According to HSE06, a complex of the oxygen self-interstitial and a silicon atom occupying a zirconium lattice site (O_i–Si_Zr) in baddeleyite (zirconium oxide) (-1 charge state, S = 1/2, symmetry close to C1) (remark: this charge is never the stable one) has a total spin-up minus spin-down population of the O atoms of 1.01 electrons, a total spin-up minus spin-down population of the Si atoms of 0.01 electrons and a total spin-up minus spin-down population of the Zr atoms of -0.02 electrons.